DFT results

Task: estimate the r²SCAN result for a near-interface V_Si decorated with H at the Si4O5N2–Si(001) interface (depth in Si = 3.4 Å, relative to interface 1) (remark: one site in one model; a nearby site is lower; a lower state of another sort isn't counted; not checked against measurements).
Answer: Eb(H) at constant q = +1 (vs. free H atom, Eb > 0 means bound) 3.30 eV, Eb(H) at constant q = -1 (vs. free H atom, Eb > 0 means bound) 3.29 eV, Eb(H) at constant q = -2 (vs. free H atom, Eb > 0 means bound) 3.10 eV and hydrogen binding energy referenced to the free atom for a Fermi level at the silicon conduction band edge (positive when bound) 3.29 eV